First-principles data

crystal & case & theory & remark & result \\
\hline
a-Si₃N₄ with 4.3 NH₂/nm² and 4.3 NH/nm² & reaction [C2H3O2]* + WCl5 → Cl* + [C2H3O2]WCl4 at a full inhibitor layer of acetic acid (bound by AcOH + NH2* → C2H3O2* + NH3; 4.3 per nm²), less one molecule per cell,, at a gas pressure of 10 Pa, in a 1.16 nm² simulation cell & transition-state theory on HSE06-D3(BJ)//r²SCAN+rVV10 & not checked against measurements; its edge-sharing tetrahedra may be unusually reactive; one patch of a glass that a learned potential made; the slab has a lower form; with estimated vibrations & log10 k_fwd (k_fwd in s⁻¹, adsorbed reactant) at 400 °C -2.7 \\
a-SiO₂ (4.1 OH/nm²) & reaction O-[C3H9Si]* + AlMe3 → O-AlMe2* + [C3H9Si]Me (AlMe3 = trimethylaluminium) at a full inhibitor layer of (dimethylamino)trimethylsilane (bound by SiMe3(NMe2) + H* → SiC3H9* + C2H7N; 2.8 per nm²), at a gas pressure of 10 Pa, in a 1.45 nm² simulation cell & transition-state theory on HSE06-D3(BJ)//r²SCAN+rVV10 & not checked against measurements; one patch of a glass that a learned potential made; the slab has a lower form; with estimated vibrations & log10 k_fwd (k_fwd in s⁻¹, adsorbed reactant) at 250 °C -9.0 \\
amorphous HfO2 with 6.7 OH per nm² & reaction Hf(NMe2)4 → HfC8H24N4(H)* (in which the surface's O-H bond parts, with what it took from the surface in brackets; Hf(NMe2)4 = tetrakis(dimethylamido)hafnium) at a full inhibitor layer of pyrrole (bound by pyrrole + OH* → C4H4N* + H2O; 3.3 per nm²), less one molecule per cell,, 1.19 nm² cell, gas at 10 Pa & transition-state theory on ωB97M-V//r²SCAN+rVV10 & not checked against measurements; from a constrained structure, not a true saddle; one patch of a glass that a learned potential made; with estimated vibrations & log10 k_fwd (k_fwd in s⁻¹, adsorbed reactant) at 250 °C 11.1 \\